Simulation summary

Compound, Space group, Case, Method, Remark, Result
"beryllium and tin co-doped GaN, rocksalt phase, at 8.33% and 8.33% of the cation sites, respectively", -, "fully relaxed Ga₄₀Be₄Sn₄N₄₈ supercell, one special quasi-random structure", r2SCAN+rVV10, -, effective coordination number of nitrogen 5.2; average first-shell bond length of N 2.062 Å
the gas-phase oxidative addition Mo(EtCp)2 + HI → MoH(EtCp)2I, -, -, ωB97M-V//ωB97X-D3(BJ), this method missed its lab check on transition metals' reaction enthalpies, heat of reaction ΔH at 298 K -187.0 kJ mol⁻¹; Gibbs free energy of reaction at 100 °C and 1 bar -121.7 kJ mol⁻¹; Gibbs free energy of reaction at 200 °C and 1 bar -103.9 kJ mol⁻¹; Gibbs free energy of reaction at 300 °C and 1 bar -86.0 kJ mol⁻¹; Gibbs free energy of reaction at 400 °C and 1 bar -68.3 kJ mol⁻¹
monoclinic hafnia, -, "interstitial Fe, total spin moment of 3 μB in the +1 charge state and 2 μB in the 0 charge state", r2SCAN meta-GGA, such energies were too low in their lab check, vertical electron photoionization energy of the defect in charge state 0 1.85 eV
"aqueous HF-assisted peracetic acid oxidation of the Si-Si bond of SiH(OH)₂-SiH₃, a cluster model for silicon", -, "stepwise oxidation, alternative to the lowest path found, 3 added explicit waters, 1 M preassembled etchant", r2SCAN-D4/SMD//B3LYP-D4, this method missed its lab check, largest free energy barrier at 25 °C measured from the reactants or any preceding minimum 51.7 kJ mol⁻¹
cleavage of the Si–Br bond in the Si(SiH₃)₃–Br cluster model of halogen-etched silicon by HF₂⁻ in aqueous solution, -, "with 4 extra explicit water molecules and 1 M etchant, via an associative route", PBE0-D3(BJ)/SMD//B3LYP-D4, "this method missed its lab check; no saddle was found, so a constrained structure stands in for it", Gibbs energy of the Si–Br cleavage transition state (TS2) at 25 °C measured from the reactants at infinite separation -5.8 kJ mol⁻¹
AlAs (aluminum arsenide), -, "complex formed by interstitial H and interstitial H, charge state 0, near-D2d symmetry", r2SCAN meta-GGA, -, "hydrogen–hydrogen bond distance in the defect centre (cell of 64 sites, Brillouin zone sampled at one point) 0.759 Å; net integrated spin magnetization 0 μB"
hexagonal lanthana, P3̄m1, "Si incorporated on the La sublattice, M_tot = 1 μ_B at q = 0, M_tot = 0 μ_B at q = -1, metastable state at q = -1", DD-r2SCAN, one charge is never the lowest (negative U); depends on the cell's size; such values missed their lab check, "Franck–Condon shift dFC in charge state 0, from the geometry of charge state -1 0.76 eV; dimensionless Huang–Rhys coupling constant S for the defect relaxing in charge state 0 from its charge -1 geometry 23; accepting-mode phonon energy ħΩ for charge state 0, along the 0/-1 configuration coordinate 25 meV; Franck–Condon shift dFC in charge state -1, from the geometry of charge state 0 0.66 eV; dimensionless Huang–Rhys coupling constant S for the defect relaxing in charge state -1 from its charge 0 geometry 19; accepting-mode phonon energy ħΩ for charge state -1, along the 0/-1 configuration coordinate 25 meV"
rhenium in place of an tantalum atom in amorphous Ta₅₀N₃₂O₁₈, -, averaged over sites, PBEsol on r2SCAN geometries, not checked against measurements; a learned potential made the glass; only 2 sites gave a value; sites were chosen for an easy hop of the host's atom, "solute–vacancy binding energy for an adjacent Ta vacancy (positive = attraction) -0.06 eV; Ea(vacancy hop) − Ea(Ta self-hop), from barrier difference minus vacancy binding 0.77 eV"
HfZrO₄ (HZO), Pc, "Au incorporated on the Hf sublattice, polar orthorhombic phase, Hf and Zr in alternate (001) planes, charge -2, spin 1/2, about C1 symmetry, nucleus: O with 2 Zr at 2.13 to 2.19 Å, 1 Hf at 2.20 Å and 1 Au at 2.22 Å, 2.22 Å from the atom with the most spin", HSE06 hybrid DFT, -, p-orbital spin population in the atom's PAW sphere 0.072 electrons
4-layer GaSe with stacking sequence AbbA-BccB-CaaC-BccB, -, "stacking order: bottom → top, anions: uppercase", rev-vdW-DF2 with spin-orbit coupling, not checked against measurements, VBM relative to the vacuum level above (at 0.11 of the way from Γ to K) -5.397 eV; layer 1 character of the valence-band maximum (bottom layer = 1) 14 %; layer 2 character of the valence-band maximum (bottom layer = 1) 34 %; layer 3 character of the valence-band maximum (bottom layer = 1) 36 %; layer 4 character of the valence-band maximum (bottom layer = 1) 16 %; CBM at Γ vs. vacuum (top surface) -4.399 eV
clean Ta(110), -, "surface Ta atom (bonded to 10 Ta, and to In of the adsorbate; level with the adsorbate-free surface's top heavy atom; one of 3 alike) beside reacted InMe3 (split into CH3In (on Ta) and 2 × CH3 (on Ta)), surface coverage 0.81 nm⁻²", r2SCAN on r2SCAN+rVV10 geometries, other products may be lower, "ground-state Bader charge of Ta -0.09 e; Ta Bader charge (core-hole state, incl. hole charge) -0.84 e; highest minus lowest initial-state Ta 4f7/2 core-level shift (CLS) among like atoms 0.10 eV"
"ring opening of Si(OH)₂O(SiH₂O)₂, a cluster model of strained SiO₂, by H₂PO₄⁻ in aqueous solution at the Si–O bond of Si(OH)₂-O", -, "with 3 extra explicit water molecules and 1 M etchant, via an associative route", ωB97M-V/SMD//B3LYP-D4, this method missed its lab check, "electronic energy of the pre-reaction complex with respect to the separated reactants -48.5 kJ mol⁻¹; Eel(TS1, Si-O formation) − Eel(separated reactants) -24.7 kJ mol⁻¹; ΔE_elec of the intermediate (adduct) vs. separated reactants -37.6 kJ mol⁻¹; relative electronic energy of transition state 2 (Si-O scission and H transfer, separated reactants as zero) -3.5 kJ mol⁻¹; ΔEel(separated reactants → product complex) -66.9 kJ mol⁻¹"
Mo (molybdenum), Im3̄m, "periodically ordered alloy containing 1 Hf_Mo per 16 Mo lattice sites, charge-neutral Mo₁₅Hf cell with Pm-3m symmetry, uniaxial tensile loading along [100], all other stress components relaxed to zero", r2SCAN meta-GGA, -, true stress at 1% tensile strain 3.70 GPa; true stress at 2.5% tensile strain 8.91 GPa; true stress at 5% tensile strain 16.6 GPa; true stress at 7.5% tensile strain 22.9 GPa; true stress at 10% tensile strain 27.4 GPa; true stress at 12.5% tensile strain 29.2 GPa
amorphous 1:2:1 indium-gallium-zinc oxide, -, "In atom (bonded to 6 O; 3.88 Å from the defect) at an O vacancy holding one H (charge +1; as H on metal; the missing O was bonded to 1 In and 2 Ga; nearest metals Ga at 1.7 Å, In at 2.7 Å, Ga at 2.9 Å, Ga at 3.0 Å and Zn at 3.1 Å)", r2SCAN meta-GGA, "such values missed their lab check, which had only other elements; a learned potential made the glass", ¹¹⁵In quadrupolar coupling constant C_Q -124 MHz; electric field gradient asymmetry parameter 0.34
normal Si–N bond near the interface of Si₃N₄ with the polar faces of Al₀.₂₅Ga₀.₇₅N, -, "1.1 Å into the amorphous Si3N4 from interface 2, the N face, (000-1), of Al0.25Ga0.75N against Si3N4, total charge 0, reaction: Si-N + H2 → Si-H + H-N", RPBE, one path at one site in one model; the bonds that change differ from those named; not checked against measurements, relative energy of the initial state (zero: separated neutral site and H₂ gas molecule) 0.51 eV; ETS relative to neutral site + H₂(g) 3.02 eV; EFS relative to neutral site + H₂(g) 0.95 eV
W (tungsten), Im3̄m, "periodically ordered alloy containing 1 Re_W per 16 W lattice sites, charge-neutral W₁₅Re cell with Pm-3m symmetry, uniaxial tensile loading along [100], all other stress components relaxed to zero", RPBE, not checked against measurements; earlier instabilities weren't tested, ideal tensile strength σ_ideal at the first Cauchy stress maximum 26.3 GPa; nominal tensile strain at the stress maximum 12.5 %; relative change in ideal tensile strength (ITS) compared with the undoped material -4.2 %
zinc-blende GaP, F-43m, "Si on P's site, charge 0, spin 1/2, about Cs symmetry, nucleus: Ga with 1 Si at 2.36 Å and 3 P at 2.36 to 2.38 Å, 2.36 Å from the atom with the most spin", PBEsol on HSE06 geometries, "probably depends on the cell's size; sensitive to the k-mesh; rough, as it's sensitive to the k-mesh; the isotropic part lacks core polarization", Fermi contact term for ⁶⁹Ga -21.2 MHz; dipolar hyperfine coupling T(⁶⁹Ga) (A∥ = A_iso + 2T) -0.71 MHz
CdTe (cadmium telluride), -, Pd incorporated on the Cd sublattice, r2SCAN+rVV10 with HSE06 band edges, a charge may not be stable, minimum stable charge state -2 e
amorphous In-Ga oxide (In:Ga = 1:2), -, "O atom (bonded to 1 In and 2 Ga; 3.08 Å from the defect) at an O vacancy (charge 0; the missing O was bonded to 3 Ga; nearest metals Ga at 1.4 Å, Ga at 1.6 Å, Ga at 2.3 Å, In at 3.2 Å and In at 3.7 Å)", r2SCAN meta-GGA, such values missed their lab check; a learned potential made the glass; includes a lasting rearrangement of the glass, ¹⁷O quadrupole coupling constant (C_Q) 4.09 MHz; electric field gradient asymmetry parameter 0.64
amorphous In-Ga-Zn oxide (In:Ga:Zn = 5:1:6), -, "O atom (bonded to 1 In, 1 Ga and 2 Zn; 3.09 Å from the defect) at an O vacancy (charge +2; the missing O was bonded to 4 Zn; nearest metals Zn at 2.0 Å, Zn at 2.1 Å, Zn at 2.1 Å, Zn at 2.3 Å and Ga at 3.3 Å)", HSE06 on r2SCAN geometries, "such values missed their lab check; a learned potential made the glass; the sign means little, as η is near 1", ¹⁷O quadrupole coupling constant (C_Q) -2.45 MHz
Si–N bond-breaking reaction of Si(NH₂)F₂-NHSiH₃ (a cluster representing silicon nitride) with F⁻ and NH₄⁺ in water, -, "3 additional explicit water molecules, 1 M preassociated etchant, associative pathway", ωB97M-V/C-PCM//B3LYP-D4, this method missed its lab check; the vibrations don't confirm a saddle, "G_rel of the 1st TS (forming Si–F bond, 25 °C, zero at separated reactants) 37.7 kJ mol⁻¹"
"dissociation of adsorbed SiH₂Cl₂ into adsorbed SiH₂Cl and Cl on the Br-covered, Si-terminated TaSi₂(101̄2) surface (7.9 Br nm⁻²)", -, lateral cell area: 1.53 nm², optB88-vdW//rev-vdW-DF2, "the same calculation in rev-vdW-DF2 missed its lab check on clean surfaces' barriers; the layer has a lower arrangement that the search missed; the surface itself rearranges; the layer rearranges into a higher form than its reference, and a lower one may exist; may include a further rebuilding of the surface; only an estimate, as no saddle converged", "transition-state level on the energy profile, with the gas-phase reactant as zero 2.18 eV"
NbSi₂ (niobium disilicide), P6₂22, "vacancy-assisted Co migration, on the Si sublattice, in a pair with one Si vacancy", RPBE on r2SCAN geometries, -, magnetic moment of Co in the lowest-energy state 0.86 μB
a-In-Ga-O (cation ratio In:Ga = 1:1), -, "O atom (bonded to 3 In at 2.04 to 2.10 Å), pristine, quenched model 6", HSE06 on r2SCAN geometries, such values missed their lab check; a learned potential made the glass, ¹⁷O quadrupole coupling constant (C_Q) 5.37 MHz